Computed values

r2SCAN+rVV10 run on CoSn3 (#64) finished: elongation of the equilibrium shape = 1.05, flatness of the equilibrium shape = 1.27, share of the equilibrium shape on its main form of face = 21 %, mean surface energy of the equilibrium shape = 0.894 J/m², formation energy of a 5 nm particle = 0.186 eV per atom, sphericity of the equilibrium shape = 0.94
r2SCAN+rVV10, with faces that a learned potential relaxed and DFT didn't run on stannite Cu2CdSnSe4 (I-42m), face: (0 0 1) finished: formation energy of a 5 nm particle, from slabs that a learned potential relaxed and DFT didn't = -0.328 eV per atom
r²SCAN run on Fe5Ge (#164) finished: elongation of the equilibrium shape = 1, flatness of the equilibrium shape = 1.04, mean surface energy of the equilibrium shape = 2.10 J/m², formation energy of a 5 nm particle = 0.140 eV per atom, sphericity of the equilibrium shape = 0.97
HSE06 run on Sr7CoTi6Ir2O24 (#1) finished: calculated band gap = 1.10 eV